## isolated slab of 3 cation layers cleaved from bulk α-Ga$_{2}$O$_{3}$ (corundum, R-3c) along the (01-12) plane, orientation given in the axes of a 5.0 × 5.0 × 13.4 Å cell, both faces clean
r2SCAN+rVV10 results
remark: not checked against measurements
tensile surface stress along the 4.99 Å in-plane lattice vector (compression negative): -0.91 N/m
surface stress τ transverse to the 4.99 Å unit-cell edge (τ > 0 tensile): 0.56 N/m
shear surface stress along the 4.99 Å cell edge (absolute value): 0.48 N/m